Task: estimate the GGA-PBEsol result for BaCa3O4 (space group C2/m) (remark: doubtful).
Answer: mean electron mass 0.53 m_e

Q: What does AM05 give for HfGeSi2O8 (space group P3m1, trigonal)?
A: The mean electron mass is 0.79 m_e.